Calculations on a Cl atom (in Cl3HMoO2; bonded to Mo) of the adsorbed product of the step O-MoCl4* + H2O2 → O-MoCl3(OOH)* + HCl (earlier: MoCl5 binds at O-H and loses Cl as HCl) on α-cristobalite SiO2(101) with 4.9 single silanols per nm² (coverage 0.61 per nm²) with r²SCAN+rVV10 (remark: the product may have lower forms) yield a Cl–Mo bond length of 2.26 Å and a z coordinate relative to the highest non-hydrogen atom of the slab without adsorbate of 2.7 Å.